With r2SCAN, we obtain for Na3AlP2 (Ibam) a mass per unit volume of 1.96 g/cm³, an E_hull (compound itself excluded from the hull) of -67 meV per atom and a cohesive energy of 2.92 eV/atom. In experiments on Na3AlP2 (Ibam), the density is 1.94 g/cm³ (orthorhombic, X-ray density). Calculations on CsAg3S8 (R-3m) with r2SCAN yield a mass per unit volume of 3.48 g/cm³, an E_hull (compound itself excluded from the hull) of 135 meV per atom and a cohesive energy of 2.89 eV/atom. With r2SCAN, we obtain for ZnBe3Se4 (P-43m) (remark: without LO-TO splitting) a highest optical phonon frequency at Γ of 552 cm⁻¹. With r2SCAN, we obtain for InSbO3 (R-3) a mass per unit volume of 5.32 g/cm³, an E_hull (compound itself excluded from the hull) of 41 meV per atom and a cohesive energy of 4.25 eV/atom. With r2SCAN, we obtain for SrTe3 (Im-3m) a magnetic moment of 0.00 μB per atom. Calculations on TaAu2 (P6/mmm) with r2SCAN yield a volume per atom of 17.1 Å3/atom. Calculations on RhHg2 (I4/mmm) with linear response in PBEsol yield a dimensionless e-ph coupling constant of 0.24. Calculations on ZrSn2S6 (P21/m) with r2SCAN (remark: without LO-TO splitting) yield a highest optical phonon frequency at Γ of 342 cm⁻¹.